Computed values

Neutral antisite zirconium on the hafnium sublattice (ZrHf) in hafnium zirconium aluminum carbide (HfZr<sub>2</sub>AlC<sub>4</sub>) (space group Pmmm) (32-atom supercell, referenced to the pure elements) was studied in rSCAN (remark: doubtful: it includes the strain energy of another functional's geometry), where its defect formation enthalpy ΔH<sub>f</sub> equals 0.25 eV.
A neutral platinum monovacancy (v<sub>Pt</sub>) (next to 2 Pt, 5 Si and 3 V) in vanadium platinum silicide (VPt<sub>2</sub>Si<sub>3</sub>) (space group Pmc2<sub>1</sub>) (24-atom supercell, referenced to the pure elements) was studied in LDA, where its defect formation enthalpy ΔH<sub>f</sub> equals 2.83 eV.
Within LDA, a neutral bismuth monovacancy (VBi) (site 2 of 2) in scandium bismuth iron oxide (ScBi<sub>2</sub>FeO<sub>6</sub>) (space group R3) (30-atom supercell, referenced to the pure elements) (remark: doubtful: it includes the strain energy of another functional's geometry) is found to have a defect formation enthalpy ΔH<sub>f</sub> of 4.16 eV.
A neutral silicon monovacancy (VSi) (site 5 of 5) in NbW<sub>2</sub>GeSi<sub>5</sub> (space group Cm) (27-atom supercell, referenced to the pure elements) was studied in PBE (remark: doubtful: it includes the strain energy of another functional's geometry), where its defect formation enthalpy ΔH<sub>f</sub> equals 2.87 eV.
Within r2SCAN, neutral antisite yttrium on the scandium sublattice (YSc) in yttrium scandium aluminum nitride (YSc<sub>2</sub>Al<sub>3</sub>N<sub>6</sub>) (space group C2/m) (36-atom supercell, referenced to the pure elements) (remark: doubtful: it includes the strain energy of another functional's geometry) is found to have a defect formation enthalpy ΔH<sub>f</sub> of 1.20 eV.
A neutral sulfur monovacancy (VS) (site 2 of 4) in tantalum niobium tungsten sulfide (TaNbW<sub>2</sub>S<sub>8</sub>) (space group Imm2) (24-atom supercell, referenced to the pure elements) was studied in vdW-DF-C09 (remark: doubtful: it includes the strain energy of another functional's geometry), where its defect formation enthalpy ΔH<sub>f</sub> equals 3.26 eV.
Within PBE, a neutral niobium monovacancy (VNb) in ordered Ta<sub>0.5</sub>Nb<sub>0.5</sub>Al<sub>3</sub> (space group Cmmm) (biaxial ε<sub>∥</sub> = -0.75% on (010) ≡ {001}_tet, 32 atoms/cell, μ<sub>i</sub> from the pure elements) (remark: doubtful: it includes the strain energy of another functional's geometry) is found to have a defect formation enthalpy ΔH<sub>f</sub> of 2.34 eV.
Within PBEsol+D3(BJ), a neutral lithium interstitial defect (Li<sub>i</sub>) in indium gallium aluminum antimonide (In<sub>5</sub>Ga<sub>2</sub>AlSb<sub>8</sub>) (space group Amm2) (32-atom supercell, referenced to the pure elements) (remark: doubtful: it includes the strain energy of another functional's geometry) is found to have a defect formation enthalpy ΔH<sub>f</sub> of -0.45 eV.
A neutral Rb interstitial in Cs3Rb3Cl3IBr2 (space group Cmm2) (36-atom cell, from the pure elements) was studied in RPBE (remark: doubtful: it includes the strain energy of another functional's geometry), where its defect formation enthalpy ΔH<sub>f</sub> equals 4.60 eV.
Within r2SCAN, a neutral tellurium monovacancy (VTe) (next to 1 Cd and 3 Zn) in CdZn<sub>2</sub>STe<sub>2</sub> (space group Cm) (36-atom supercell, referenced to the pure elements) is found to have a defect formation enthalpy ΔH<sub>f</sub> of 3.08 eV.
A neutral Ti vacancy (site 1 of 2) in HfTi3O8 (space group C222) (36-atom cell, from the pure elements) was studied in PET-OMat-S+D3(BJ) (machine-learned potential), where its defect formation enthalpy ΔH<sub>f</sub> equals 15.23 eV.
A neutral molybdenum monovacancy (VMo) (next to 4 S and 2 Se) in a sheet of WMo<sub>2</sub>S<sub>2</sub>Se<sub>4</sub> (27-atom supercell, referenced to the pure elements) was studied in LDA (remark: doubtful: it includes the strain energy of another functional's geometry), where its defect formation enthalpy ΔH<sub>f</sub> equals 6.62 eV.
Within PBEsol, a neutral tellurium monovacancy (VTe) (site 8 of 9) in a sheet of Bi<sub>2</sub>Sb<sub>4</sub>Te<sub>9</sub> (30-atom supercell, referenced to the pure elements) is found to have a defect formation enthalpy ΔH<sub>f</sub> of 1.27 eV.
A neutral Sr vacancy in SrCu4As2 (space group R-3m) (28-atom cell, from the pure elements) was studied in PBE+D3(BJ) (remark: doubtful: it includes the strain energy of another functional's geometry), where its defect formation enthalpy ΔH<sub>f</sub> equals 3.32 eV.
Within PET-MAD-S 1.6 (machine-learned potential), a neutral Li-on-Rh antisite (14-fold site) in Li2ZrRh4Bi (space group R-3m) (32-atom cell, from the pure elements) is found to have a defect formation enthalpy ΔH<sub>f</sub> of 0.13 eV.
Within MACE-MPA-0 (machine-learned potential), neutral antisite zinc on the lanthanum sublattice (ZnLa) in zinc lanthanum titanium oxide (ZnLa<sub>2</sub>TiO<sub>6</sub>) (space group R-3) (30-atom supercell, referenced to the pure elements) is found to have a defect formation enthalpy ΔH<sub>f</sub> of 6.72 eV.
Within LDA, a neutral F interstitial in Mg2TeS (space group P-4m2) (32-atom cell, from the pure elements) (remark: doubtful: it includes the strain energy of another functional's geometry) is found to have a defect formation enthalpy ΔH<sub>f</sub> of -3.72 eV.
A neutral silicon monovacancy (VSi) (site 3 of 7) in ordered Ge<sub>0.125</sub>Si<sub>0.875</sub> (space group P1) (32-atom supercell, Ge-rich conditions) was studied in PBEsol, where its defect formation enthalpy ΔH<sub>f</sub> equals 3.08 eV.
Within PBEsol, neutral antisite molybdenum on the tungsten sublattice (MoW) in ordered W<sub>0.25</sub>Mo<sub>0.75</sub>N (space group P-3m1) (32-atom supercell, referenced to the pure elements) is found to have a defect formation enthalpy ΔH<sub>f</sub> of -0.57 eV.
A neutral Al vacancy (site 1 of 3) in Al3GaP4 (space group Cm) (32-atom cell, from the pure elements) was studied in SevenNet-0 (machine-learned potential), where its defect formation enthalpy ΔH<sub>f</sub> equals 3.42 eV.
Within r²SCAN+SOC, a neutral fluorine interstitial defect (F<sub>i</sub>) in Ga<sub>3</sub>Sb<sub>2</sub>As (space group Imm2) (30-atom supercell, referenced to the pure elements) (remark: doubtful: it includes the strain energy of another functional's geometry) is found to have a defect formation enthalpy ΔH<sub>f</sub> of -2.04 eV.
Within PBEsol, a neutral nitrogen monovacancy (VN) (next to 4 Sc and 2 Y) in yttrium scandium indium nitride (YSc<sub>3</sub>InN<sub>5</sub>) (space group Cm) (30-atom supercell, referenced to the pure elements) is found to have a defect formation enthalpy ΔH<sub>f</sub> of 3.83 eV.
Within PBE, a neutral magnesium monovacancy (VMg) (site 2 of 3) in ordered Mg<sub>0.5</sub>Zn<sub>0.5</sub>O (space group Cm) (36-atom supercell, referenced to the pure elements) is found to have a defect formation enthalpy ΔH<sub>f</sub> of 8.10 eV.
A neutral oxygen interstitial defect (O<sub>i</sub>) in zinc aluminum sulfide (space group Fd-3m) (28-atom supercell, referenced to the pure elements) was studied in WC (remark: doubtful: it includes the strain energy of another functional's geometry), where its defect formation enthalpy ΔH<sub>f</sub> equals -0.62 eV.